We ran rev-vdW-DF2 on Zr5VAu2 (space group P-4m2, no. 115) (remark: not the ground state) and found that its density of states within about 0.2 eV of the Fermi level is 0.920 states/eV per atom, its spin polarisation near the Fermi level is -14.43 % and its largest spin moment on one atom is 1.002 μB.

When ZrNi6Al (space group P4/mmm, no. 123) (at a pressure of 8 GPa) is calculated with WC, the density of states within about 0.2 eV of the Fermi level is 0.715 states/eV per atom.

When TiW2NbC2 (space group Pm, no. 6) is calculated with HSE06, the density of states within about 0.2 eV of the Fermi level is 0.289 states/eV per atom.

We ran r2SCAN on Y2MoO2 (space group I4/mmm, no. 139) (remark: not the ground state) and found that its density of states within about 0.2 eV of the Fermi level is 0.138 states/eV per atom and its largest spin moment on one atom is 3.571 μB.

When Ti3W (space group Amm2, no. 38) is calculated with PBEsol, the density of states within about 0.2 eV of the Fermi level is 1.544 states/eV per atom, the mean Fermi velocity is 2.427 10⁵ m/s, the Drude plasma energy (mean over directions) is 4.476 eV and the resistivity times mean free path, ρλ (mean over directions) is 7.980 10⁻¹⁶ Ω m².

We ran PBEsol on CaCuO2 (space group P4/mmm) (+1.6% biaxial strain in the (110) plane) and found that its density of states within about 0.2 eV of the Fermi level is 0.176 states/eV per atom, its mean Fermi velocity is 6.699 10⁵ m/s, its Drude plasma energy (mean over directions) is 4.301 eV, its resistivity times mean free path, ρλ (mean over directions) is 18.63 10⁻¹⁶ Ω m², its energy relative to the unstrained cell is 4.861 meV/atom and its mean in-plane stress, positive in tension is 4.154 GPa.

We ran HSE06 on AlTiTa (space group P4/nmm, no. 129) (keeping the MgTiTa lattice) and found that its density of states within about 0.2 eV of the Fermi level is 0.859 states/eV per atom.

When TaNb2C2 (space group Immm) is calculated with r2SCAN+SOC, the density of states within about 0.2 eV of the Fermi level is 0.347 states/eV per atom.

We ran TM on Mg2LaZn2 (space group I4/mmm, no. 139) (-1% (110) biaxial strain) (remark: doubtful: the cell isn't fully relaxed) and found that its density of states within about 0.2 eV of the Fermi level is 0.835 states/eV per atom, its energy relative to the unstrained cell is 2.353 meV/atom and its mean in-plane stress, positive in tension is -1.052 GPa.

When BaTiAs2 (space group P63/mmc) is calculated with LDA (VWN), the density of states within about 0.2 eV of the Fermi level is 0.309 states/eV per atom.

When YSc2InN (space group P4/mmm) (-0.75% uniaxial strain along [110]) is calculated with HSE06, the density of states within about 0.2 eV of the Fermi level is 0.400 states/eV per atom, the energy relative to the unstrained cell is 0.764 meV/atom and the uniaxial stress, positive in tension is -1.742 GPa.

We ran PBEsol on TiS2 (space group P42/mnm, no. 136) and found that its density of states within about 0.2 eV of the Fermi level is 0.137 states/eV per atom.

When In2GaAs2Sb (space group P3m1) (+0.8% uniaxial strain along [0001]) is calculated with optB86b-vdW, the density of states within about 0.2 eV of the Fermi level is 0.075 states/eV per atom.

When Zr4W (space group I4/m, no. 87) (keeping the Ta4W lattice) is calculated with r2SCAN+SOC, the density of states within about 0.2 eV of the Fermi level is 1.038 states/eV per atom.

We ran vdW-DF-cx on PtNiGe2 (space group Pmc21, no. 26) and found that its density of states within about 0.2 eV of the Fermi level is 0.302 states/eV per atom.

We ran r2SCAN on L12 AuNi3 (keeping the AuCu3 lattice) and found that its density of states within about 0.2 eV of the Fermi level is 1.464 states/eV per atom, its mean Fermi velocity is 2.161 10⁵ m/s, its spin polarisation near the Fermi level is -77.89 % and its largest spin moment on one atom is 0.754 μB.